Simulation summary

Q: What does WC give for GaIrSr2N (P4/mmm, No. 123)?
A: The density of states N(E) averaged over approximately EF ± 0.2 eV is 0.583 states/eV per atom.

Q: What does DFT-LDA give for Al2VZr (P4/mmm, No. 123) (on the lattice of TiVAl2)?
A: The density of states N(E) averaged over approximately EF ± 0.2 eV is 0.605 states/eV per atom and the mean Fermi speed is 4.126 10⁵ m/s.